r²SCAN predicts that CuMnLaC in P4/nmm, tetragonal has a 3d orbital population per Cu atom (occupied states) of 9.7, a barycentre of the filled part of the Cu 3d band referenced to the Fermi energy of -3.11 eV, a 2p orbital population per C atom (occupied states) of 3.4 and a barycentre of the filled part of the C 2p band referenced to the Fermi energy of -3.52 eV.
r2SCAN+rVV10 gives K3Er3ZrS8 in R-3m a 3p orbital population per K atom (occupied states) of 6.0, an occupied K 3p band center relative to the valence band maximum of -12.83 eV, a 5d orbital population per Er atom (occupied states) of 1.8, a 4d orbital population per Zr atom (occupied states) of 2.5, a 3p orbital population per S atom (occupied states) of 4.9 and an occupied S 3p band center relative to the valence band maximum of -1.69 eV.